Calculations on rhombohedral BiRuFe₂O₆ (R3) ((0001)-plane biaxial strain: +1%) with PBEsol (remark: doubtful) yield a density of states within about 0.2 eV of the Fermi energy of 0.537 states/eV per atom, a spin polarization ratio near the Fermi energy of -81.07 %, a largest on-site spin moment of 3.557 Bohr magnetons, an elastic strain energy of 1.414 meV per atom and a ⟨σ_∥⟩ (tension positive) of 2.139 GPa. Calculations on fcc silver with LDA yield a density of states within about 0.2 eV of the Fermi energy of 0.251 states/eV per atom, a Fermi velocity averaged over the Fermi surface of 14.71 10⁵ m/s, a modulus of rigidity (Hill average) of 44.26 GPa, an isotropic Young's modulus in the Voigt–Reuss–Hill (VRH) scheme of 121.1 GPa, an elastic stiffness constant C11 of 177.8 GPa and an elastic stiffness constant C12 of 139.8 GPa. When Ag (Fm-3m) is measured, the shear modulus is 30.3 GPa (fcc), the Young's modulus is 79 GPa (fcc), the C11 is 124 GPa (fcc, 298 K) and the C12 is 89.4 GPa (single crystal). With PBE+SOC, we obtain for hexagonal ScAuGe (P6₃mc) (P = 5 GPa) (remark: doubtful) a density of states within about 0.2 eV of the Fermi energy of 0.179 states/eV per atom. Calculations on cubic Li₂PdIn (F-43m) with LDA yield a density of states within about 0.2 eV of the Fermi energy of 0.371 states/eV per atom and a Fermi velocity averaged over the Fermi surface of 8.787 10⁵ m/s. Calculations on cubic HfCo₂ (Fd-3m) (P = 6 GPa) with PW91 yield a density of states within about 0.2 eV of the Fermi energy of 1.218 states/eV per atom. Calculations on MoReS2Se2 (P-6m2) (+1.2% biaxial strain in the (0001) plane) with PBE yield a density of states within about 0.2 eV of the Fermi energy of 0.441 states/eV per atom. Calculations on orthorhombic Hf₂TiCN₂ (Imm2) ((001)-plane biaxial strain: +1.5%) with LAK yield a density of states within about 0.2 eV of the Fermi energy of 0.312 states/eV per atom. Calculations on B20 NiSi (P213) with PBE yield a density of states within about 0.2 eV of the Fermi energy of 0.342 states/eV per atom.